According to RPBE on rescaled r2SCAN geometries, an extra H atom in amorphous Ru50Ta50 (in one cell, at the most stable site, with nearby atoms Ta 1.95, Ta 1.98, Ta 1.99, Ta 2.03 Å away, without zero-point energy) (remark: the same calculation in r2SCAN missed its lab check on diffusion barriers; a learned potential made the glass) has a solution energy E_sol at the lowest-energy site (per atom, referenced to H₂ gas) of -0.06 eV.

At the RPBE on rescaled r2SCAN geometries level, an additional O atom in a-Ta₅₀N₃₂O₁₈ (one cell, most stable site, distances to neighboring Ta atoms 2.04, 2.14, 2.15 and 2.28 Å, without ZPE correction) (remark: not checked against measurements; a learned potential made the glass) shows a solution energy E_sol at the lowest-energy site (per atom, referenced to triplet O₂ gas) of -3.58 eV.

According to r2SCAN, an additional O atom in a-Ta₃₆Si₁₄N₅₀ (in one cell, at the most stable site, with nearby atoms Si 1.73, Ta 2.00, Ta 2.64 Å away, without zero-point energy) (remark: not checked against measurements; a learned potential made the glass) has a solution energy E_sol at the lowest-energy site (per atom, referenced to triplet O₂ gas) of -4.02 eV.

At the PBEsol on rescaled r2SCAN geometries level, an additional H atom in a-Ti₃₅Al₁₅N₅₀ (one cell, most stable site, distances to neighboring Ti atoms 1.86, 1.89, 1.89 and 1.94 Å, without ZPE correction) (remark: not checked against measurements; a learned potential made the glass) shows a solution energy E_sol at the lowest-energy site (per atom, referenced to H₂ gas) of -0.64 eV.

At the r2SCAN level, an additional O atom in a-Ta₇₅Si₂₅ (in one cell, at the most stable site, with nearby atoms Ta 2.11, Ta 2.11, Ta 2.14, Ta 2.16, Ta 2.16 Å away, without zero-point energy) (remark: not checked against measurements; the glass itself settled at a site, which makes this unsure; a learned potential made the glass) shows a solution energy E_sol at the lowest-energy site (per atom, referenced to triplet O₂ gas) of -4.03 eV.

According to r2SCAN, an additional O atom in a-Ti₄₂Si₈N₅₀ (in one cell, at the most stable site, with nearby atoms Si 1.66, Ti 1.91, Ti 2.32 Å away, without zero-point energy) (remark: not checked against measurements; a learned potential made the glass) has a solution energy E_sol at the lowest-energy site (per atom, referenced to triplet O₂ gas) of -4.62 eV.

At the RPBE on rescaled r2SCAN geometries level, an additional F atom in a-Ta₄N₅ (single cell, lowest-energy site, Ta neighbors at 2.09, 2.25 and 2.40 Å, no ZPE) (remark: not checked against measurements; a most stable site has a host atom moved to another place, and a lower one may have been missed; a learned potential made the glass) shows a solution energy E_sol at the lowest-energy site (per atom, referenced to F₂ gas) of -4.01 eV.

According to RPBE on rescaled r2SCAN geometries, an extra H atom in amorphous TiN (in one cell, at the most stable site, with nearby atoms Ti 1.85, Ti 1.90, Ti 1.91 Å away, without zero-point energy) (remark: not checked against measurements; a learned potential made the glass) has a solution energy E_sol at the lowest-energy site (per atom, referenced to H₂ gas) of -0.38 eV.

According to RPBE on rescaled r2SCAN geometries, an additional O atom in a-Ti₃₇Al₂₇C₃₆ (one cell, most stable site, distances to neighboring Ti atoms 1.96, 1.98, 2.01 and 2.04 Å, without ZPE correction) (remark: not checked against measurements; the glass itself settled at a site, which makes this unsure; a site's energy may be too low, if the glass itself settled; a most stable site has a host atom moved to another place, and a lower one may have been missed; a learned potential made the glass) has a solution energy E_sol at the lowest-energy site (per atom, referenced to triplet O₂ gas) of -3.93 eV.

At the PBEsol on rescaled r2SCAN geometries level, an additional H atom in a-WSi₂ (in one cell, at the most stable site, with nearby atoms W 1.84, W 1.92, Si 2.27 Å away, without zero-point energy) (remark: not checked against measurements; a cell of the glass isn't fully settled; a learned potential made the glass) shows a solution energy E_sol at the lowest-energy site (per atom, referenced to H₂ gas) of -0.09 eV.

According to RPBE on rescaled r2SCAN geometries, an extra H atom in amorphous WN (mean over cells, without zero-point energy) (remark: not checked against measurements; a learned potential made the glass) has a solution energy E_sol at the lowest-energy site (per atom, referenced to H₂ gas) of -0.10 eV.

At the PBEsol on rescaled r2SCAN geometries level, an additional C atom in a-Ru₅₀Ta₅₀ (in one cell, at the most stable site, with nearby atoms Ru 2.10, Ta 2.14, Ta 2.15, Ru 2.17, Ta 2.17, Ta 2.21 Å away, without zero-point energy) (remark: not checked against measurements; a learned potential made the glass) shows a solution energy at the most stable site (per atom, from diamond) of -0.91 eV.

At the PBEsol on rescaled r2SCAN geometries level, an extra C atom in amorphous TaN (in one cell, at the most stable site, with nearby atoms Ta 2.15, Ta 2.17, Ta 2.18, Ta 2.20, Ta 2.22, Ta 2.35 Å away, without zero-point energy) (remark: not checked against measurements; a learned potential made the glass) shows a solution energy at the most stable site (per atom, from diamond) of -0.63 eV.

At the r2SCAN level, an additional H atom in a-W₂N (single cell, lowest-energy site, W neighbors at 1.94, 1.96 and 1.98 Å, no ZPE) (remark: not checked against measurements; a learned potential made the glass) shows a solution energy E_sol at the lowest-energy site (per atom, referenced to H₂ gas) of -0.31 eV.

At the RPBE on rescaled r2SCAN geometries level, an additional N atom in a-Ti₄₂Si₈N₅₀ (one cell, most stable site, distances to neighboring Ti atoms 2.00, 2.02, 2.05 and 2.12 Å, without ZPE correction) (remark: not checked against measurements; the glass itself settled at a site, which makes this unsure; a most stable site has a host atom moved to another place, and a lower one may have been missed; a learned potential made the glass) shows a solution energy E_sol at the lowest-energy site (per atom, referenced to N₂ gas) of -1.56 eV.

According to PBEsol on rescaled r2SCAN geometries, an extra H atom in amorphous Ir45Ta55 (in one cell, at the most stable site, with nearby atoms Ta 1.90, Ta 1.96, Ta 2.09, Ta 2.11 Å away, without zero-point energy) (remark: the same calculation in r2SCAN missed its lab check on diffusion barriers; a learned potential made the glass) has a solution energy E_sol at the lowest-energy site (per atom, referenced to H₂ gas) of -0.53 eV.

At the r2SCAN level, an additional C atom in a-Ta₄N₅ (averaged over supercells, no ZPE correction) (remark: not checked against measurements; the glass itself settled at a site, which makes this unsure; a learned potential made the glass) shows a solution energy at the most stable site (per atom, from diamond) of 0.11 eV.

According to PBEsol on rescaled r2SCAN geometries, an additional F atom in a-Mo₂C (averaged over supercells, no ZPE correction) (remark: not checked against measurements; a most stable site has a host atom moved to another place, and a lower one may have been missed; a site's energy may be too low, if the glass itself settled; a learned potential made the glass) has a solution energy E_sol at the lowest-energy site (per atom, referenced to F₂ gas) of -1.59 eV.

At the r2SCAN level, an additional F atom in a-Ti₃₅Si₂₂N₄₃ (in one cell, at the most stable site, with nearby atoms Ti 1.99, Ti 2.10, N 2.69 Å away, without zero-point energy) (remark: not checked against measurements; a learned potential made the glass) shows a solution energy E_sol at the lowest-energy site (per atom, referenced to F₂ gas) of -4.67 eV.

According to r2SCAN, an additional O atom in a-Ru₇₂B₂₈ (in one cell, at the most stable site, with nearby atoms B 1.44, Ru 2.04, Ru 2.10, Ru 2.16, Ru 2.44 Å away, without zero-point energy) (remark: not checked against measurements; a learned potential made the glass) has a solution energy E_sol at the lowest-energy site (per atom, referenced to triplet O₂ gas) of -0.50 eV.

At the r2SCAN level, an extra H atom in amorphous Ti35Si22N43 (in one cell, at the most stable site, with nearby atoms Ti 1.84, Ti 1.84, Ti 1.93 Å away, without zero-point energy) (remark: not checked against measurements; a learned potential made the glass) shows a solution energy E_sol at the lowest-energy site (per atom, referenced to H₂ gas) of -0.25 eV.

According to RPBE on rescaled r2SCAN geometries, an additional H atom in a-Mo₂C (single cell, lowest-energy site, Mo neighbors at 1.81, 1.88 and 2.00 Å, no ZPE) (remark: not checked against measurements; a learned potential made the glass) has a solution energy E_sol at the lowest-energy site (per atom, referenced to H₂ gas) of 0.07 eV.

At the RPBE on rescaled r2SCAN geometries level, an additional N atom in a-Ru₅₀Ta₅₀ (in one cell, at the most stable site, with nearby atoms Ta 2.03, Ta 2.07, Ta 2.15, Ta 2.22, Ta 2.22 Å away, without zero-point energy) (remark: not checked against measurements; a learned potential made the glass) shows a solution energy E_sol at the lowest-energy site (per atom, referenced to N₂ gas) of -1.42 eV.

At the RPBE on rescaled r2SCAN geometries level, an additional O atom in a-Ti₃₅Si₂₂N₄₃ (averaged over supercells, no ZPE correction) (remark: not checked against measurements; a site's energy may be too low, if the glass itself settled; a most stable site has a host atom moved to another place, and a lower one may have been missed; a learned potential made the glass) shows a solution energy E_sol at the lowest-energy site (per atom, referenced to triplet O₂ gas) of -3.51 eV.